Computed values

LDA run on magnesium zinc sulfide MgZn₃S₄ [P3m1, no. 156], neutral zinc vacancy (V_Zn) (site 5 of 6), relative to the pure elements, supercell of 48 atoms (remark: doubtful: it includes the strain energy of another functional's geometry) finished: defect formation enthalpy ΔHf = 4.44 eV
r2SCAN run on PdAu₃Cu₂In₃ intermetallic [P6̄2m, no. 189], neutral interstitial nitrogen atom (Nᵢ), relative to the pure elements, supercell of 27 atoms finished: defect formation enthalpy ΔHf = 2.17 eV
r2SCAN+SOC run on SrPd₃Au₂ intermetallic [P6/mmm, no. 191], neutral strontium on the gold site (Sr_Au), relative to the pure elements, supercell of 36 atoms (remark: doubtful: it includes the strain energy of another functional's geometry) finished: defect formation enthalpy ΔHf = 0.05 eV
PET-MAD-S 1.6 (machine-learned potential) run on Ti₂Ru₃Ga intermetallic [P3̄m1, no. 164], neutral ruthenium vacancy (V_Ru) (next to 3 Ga and 5 Ti), relative to the pure elements, supercell of 36 atoms finished: defect formation enthalpy ΔHf = 2.45 eV